1. Ti-alloyed polar Pca2₁ Hf0.5Zr0.5O2 with Ti on 6.25% of cation sites, (111) film at +3% biaxial strain, one quasi-random Hf15Zr15Ti2O64 cell, uniform polarization reversal through the tetragonal structure: r2SCAN+rVV10 (remark: not checked against measurements) ferroelectric switching energy barrier 29.4 meV per formula unit, ΔE(reversed − initial), same dopant site occupancy 7.4 meV per formula unit, half of the polarisation reversal 2P_s along the c-axis 39.7 μC/cm2, Ps (⊥ film plane) 22.5 μC/cm2
2. polar orthorhombic (Pca21) Hf0.5Zr0.5O2 with Mg on 3.12% of the cation sites and compensating vacancies on 1.56% of the O sites, stress-free, one quasi-random Zr16Hf15MgO63 cell, lowest unconstrained path found for polarization reversal in 32 formula units: PBEsol (remark: not checked against measurements; its saddle is one of uniform reversal) ferroelectric switching energy barrier 42.7 meV per formula unit